Calculated properties

* WSSe (R3m, No. 160), 2D form, 5-layer stack: PBE (remark: doubtful) work function Φ 5.57 eV
* anatase TiO2: PBE stiffness matrix element C44 48.11 GPa, ν (Hill average) 0.360, longitudinal sound velocity v_l (polycrystalline) 8.207 km/s, polycrystalline shear wave velocity 3.837 km/s, θ_D^el 567.0 K; vs measured: TiO2 (phase not stated): longitudinal speed of sound 9.26 km/s (298 K); TiO2 (rutile, P42/mnm): transverse speed of sound 5.04 km/s (isotropic polycrystalline average), Debye temperature 740 K (298 K, calorimetric, heat capacity); TiO2 (tetragonal): Poisson's ratio 0.268 (293 K, polycrystal average from single-crystal data)
* InLiO (P4/mmm, No. 123), F_O, site fraction 1/8: PBEsol unit cell dimension a 2.964 Å, c-axis lattice parameter 4.560 Å, average distance from the impurity site to the 6 nearest atoms 2.265 Å, change in average atomic volume 1.345 %
* ordered Si0.5Ge0.5 (P63mc, No. 186), Sb_Ge (site 1 of 2), site fraction 1/16: LDA (remark: doubtful: it includes the strain energy of another functional's geometry) substitution energy E_sub 0.92 eV